According to rev-vdW-DF2, the CC(O)CHCO/Co(0001) adsorption system has a smallest bond length between C of the adsorbate and Co of the surface of 1.81 angstrom, a smallest bond length between O of the adsorbate and Co of the surface of 1.95 angstrom, a max. C-C bond length (adsorbate) of 1.48 angstrom, a C-O bond length of the adsorbed species of 1.28 angstrom and a C-H bond length of the adsorbed species of 1.09 angstrom.